DFT results

DFT (r2SCAN) predicts that Rb₃Li₂PdF₉ in P3̄m1, no. 164 has an effective mass of electrons of 6.00 m₀.